crystal & symmetry & system & functional & remark & result \\
\hline
cubic diamond (C) & - & interstitial phosphorus atom (Pᵢ) & r2SCAN with HSE06 band edges & a lower state may be missing; such peaks were too low in GaN & emission peak if radiative (electron capture at charge +1) 3.54 eV \\
alpha-AlF₃ & R3̄c & interstitial silicon atom (Siᵢ) & r2SCAN with HSE06 band edges & a lower state may be missing; such peaks were too low in GaN & emission peak if radiative (hole capture at charge 0) 4.23 eV \\
wurtzite CdS & P6₃mc & interstitial nitrogen atom (Nᵢ) & r2SCAN+rVV10 with HSE06 band edges & a lower state may be missing; such peaks were too low in GaN & emission peak if radiative (hole capture at charge 0) 0.65 eV \\
β-SiC & - & interstitial molybdenum atom (Moᵢ) & r2SCAN with HSE06 band edges & a lower state may be missing; such peaks were too low in GaN & emission peak if radiative (electron capture at charge +2) 0.52 eV \\